Computed values

compound, symmetry, system, theory, remark, result
tetragonal AgAlHg2Te4, I-42m, "substitutional gallium impurity at the mercury site (GaHg), site fraction 1/8", r2SCAN+D4, doubtful, total magnetic moment per cell 0.250 μB; highest spin magnetic moment among all atomic sites 0.048 μB
tetragonal Al2Ti3W, P4/mmm, -, SG4, -, DOS within ~0.4 eV of EF 0.735 states/eV per atom